Compound  System  Method  Remark  Common logarithm of the forward rate coefficient in s⁻¹, with zero-point correction, at 125 °C  Common logarithm of the forward rate coefficient in s⁻¹, with zero-point correction, at 400 °C
regular In–O bond, near-interface, Al2O3 on In0.5Ga0.5As(001) with cation termination  0.5 Å into the amorphous Al2O3 from interface 1, the upper cation-terminated (001) face of In0.5Ga0.5As against Al2O3, total charge 0, reaction: among the atoms of In-O + H2, a step that breaks As-In, As-In, Ga-O, In-O and H-H and forms In-O, In-O, Ga-H and O-H  RPBE + transition-state theory with a kT/h prefactor  one path at one site in one model; a more direct path may be much lower; not checked against measurements  7.3  9.8